Calculations on pyrite-type SiN2 (under biaxial strain of +2.4% in the (001) plane) with r2SCAN yield an energy relative to the unstrained cell of 20.26 meV/atom and a mean in-plane stress, positive in tension of 18.05 GPa.
With PET-MAD-S 1.6 (machine-learned potential), we obtain for V8CrMo3 in C2/m ((100) plane strained biaxially by +1.5%, remaining dimensions unchanged) an energy relative to the unstrained cell of 7.284 meV/atom and a mean in-plane stress, positive in tension of 5.592 GPa.
With SevenNet-0 (machine-learned potential), we obtain for Fe7Cr6 in R-3m (+2% biaxial strain in the (0001) plane, other dimensions held) an energy relative to the unstrained cell of 11.30 meV/atom and a mean in-plane stress, positive in tension of 7.531 GPa.
Calculations on BaIrGeO6 in P312 (-1% biaxial strain in the (0001) plane) with PBEsol (remark: doubtful) yield an energy relative to the unstrained cell of 2.343 meV/atom and a mean in-plane stress, positive in tension of -2.530 GPa.